Cu(111)/cubic perovskite-type KMgF₃(110) by r2SCAN+rVV10 with HSE06 band edges => φBn 3.50 eV